Calculated properties

RbGaSi2Te6 [P1]
functional: r2SCAN+rVV10
density: 4.77 g/cm³
formation energy with respect to competing phases: -27 meV per atom
energy of cohesion: 3.27 eV atom⁻¹

SnGeSe2 [P4/mmm]
functional: r2SCAN+rVV10
density: 5.93 g/cm³
formation energy with respect to competing phases: 98 meV per atom
energy of cohesion: 3.49 eV atom⁻¹
total DOS at the Fermi energy: 0.06 per eV per atom

tetragonal SnCuMg [P4/nmm]
functional: PBEsol
density: 6.01 g/cm³
total DOS at the Fermi energy: 0.28 per eV per atom

hexagonal Zn3Na7Cl13 [P63]
functional: r2SCAN
density: 2.25 g/cm³
formation energy with respect to competing phases: 57 meV per atom
energy of cohesion: 3.03 eV atom⁻¹